{"compound": "beta-Si3N4", "space_group": "P63/m", "system": "Ag on Si's site, charge -1, spin 1, about Cs symmetry", "method": "DD-PBE0 on HSE06 geometries", "integrated spin density summed over all Ag sites [electrons]": 0.64, "integrated spin density summed over all N sites [electrons]": 1.31, "integrated spin density summed over all Si sites [electrons]": 0.06}
{"compound": "monoclinic HfO2", "space_group": "P21/c", "system": "interstitial Ag, charge +2, spin 1/2, about Ci symmetry", "method": "HSE06 hybrid DFT", "integrated spin density summed over all Ag sites [electrons]": 0.41, "integrated spin density summed over all Hf sites [electrons]": -0.03, "integrated spin density summed over all O sites [electrons]": 0.62}